| compound | symmetry | functional | result |
|---|---|---|---|
| PtS2O8 | C2/m, no. 12 | HSE06+D3 | calculated band gap 3.62 eV |
| Pb3Sn2GeTe6 | P1, no. 1 | SevenNet-l3i5 (machine-learned potential) | volume 33.4 Å³ per atom |